Computed values

crystal; symmetry; system; method; remark; result
(0001)-oriented NaDySe2 surface; R-3m, No. 166; a half layer of Na termination above Se; r²SCAN+rVV10; -; out-of-plane displacement of outer sodium atoms (positive away from the slab centre) -0.43 Å
Nb2O5; P1, No. 1; Cl_O, Wyckoff site 1a, x = 0.62, y = 0.4, z = 0.85; r²SCAN with HSE06 band edges; further charges may be stable; spectral width of the emission at room temperature (h⁺ capture, initial q = 0) 0.55 eV